Calculated properties

When an ordered monolayer of the thiol C10H5F17S (R-SH → RS* + H*, R = 1H,1H,2H,2H-perfluorodecyl, H* on a surface anion) on adsorbate-free rutile-type GeO2(110) (3.74 molecules per nm², 2 per cell) is calculated with r2SCAN+rVV10 on rev-vdW-DF2 geometries (remark: this kind of calculation missed its lab check; sensitive to the slab's thickness; such changes were mostly too negative), the work function shift ΔΦ on coating (vacuum-level step, excluding band bending) is -0.47 eV.